When wurtzite GaN(0001) sandwiched between short-circuited N-terminated WN(0001) electrodes (8 cation planes thick, NiAs-type WN strained to fit the film, abrupt single-domain model, at the interface that the polarization points away from) is calculated with r²SCAN+rVV10 (remark: not checked against measurements; an electrode reconstructed), the N_contacts/A for N(film)–W(electrode) is 7.6 per nm², the shortest N(film)–W(electrode) distance is 2.07 Å, the mean contact distance d(N_film–W_electrode) is 2.07 Å, the N_contacts/A for Ga(film)–W(electrode) is 11.4 per nm², the shortest Ga(film)–W(electrode) distance is 2.62 Å and the mean contact distance d(Ga_film–W_electrode) is 3.07 Å.